First-principles data

r2SCAN run on Sr2HfZrP4 (space group P-1) finished: energy relative to the P2/m order with 46% unlike pairs = 183.6 meV/atom
HSE06 run on HfSnK2Se4 (space group P-1) (remark: doubtful: it includes the strain energy of another functional's geometry) finished: energy relative to the P2/m order with 46% unlike pairs = 149.6 meV/atom
HSE06 run on InTlNa2Br4 (space group P-1) (remark: doubtful: it includes the strain energy of another functional's geometry) finished: energy relative to the P2/m order with 46% unlike pairs = 18.47 meV/atom
PBE0 run on InLuSr2Te4 (space group Imma), C2/m configuration, 46% heteroatomic pairs (remark: doubtful: it includes the strain energy of another functional's geometry) finished: energy relative to the P2/m order with 46% unlike pairs = 3.301 meV/atom
PET-MAD-S 1.6 (machine-learned potential) run on ordered Sc2P0.5As0.5Bi (space group Cmmm), P2/m configuration, 62% heteroatomic pairs finished: energy relative to the P2/m order with 46% unlike pairs = 130.2 meV/atom
PBEsol run on ordered Sr2AsCl0.5Br0.5 (space group Cmmm), P2/m configuration, 62% heteroatomic pairs finished: energy relative to the P2/m order with 46% unlike pairs = 51.65 meV/atom
CAM-B3LYP run on MgSr2BaTe4 (space group Imma) (remark: doubtful: it includes the strain energy of another functional's geometry) finished: energy relative to the P2/m order with 46% unlike pairs = 0.068 meV/atom